Computed values

Q: What does BLYP give for Sr4IrRu [P4/mmm] (remark: doubtful: the cell and its end members may not have kept one structure)?
A: The mixing energy relative to Sr2Ir and Sr2Ru in the Fm-3m structure is -5.824 meV per atom.

Q: What does PET-OMat-S (machine-learned potential) give for Sr8RuIr3 [Pm-3m, cubic] (remark: doubtful: the cell and its end members may not have kept one structure)?
A: The mixing energy relative to Sr2Ir and Sr2Ru in the Fm-3m structure is -2.473 meV per atom.